Calculations on Ru diffusion along the coincidence interface of Cu(111) with bcc Ta(110) (near-coincidence match 14:10, rotated through 10.2°, Ta layer strained in plane by 3.1% and -2.7%) with PBEsol (remark: the same calculation in r2SCAN missed its lab check; an idealized interface; may depend on the cell's width) yield a segregation energy relative to the most stable site in bulk Cu (negative = favourable) of -1.17 eV.
Calculations on Co solute at the fcc Cu Σ7 (321)[1̄11] STGB (areal solute density 1.05 atoms/nm²) with r2SCAN (remark: this method missed its lab check; the solute's site lies off the boundary plane) yield a min. E_seg, E(most stable segregation site) − E(most stable site in bulk Cu) of -0.02 eV.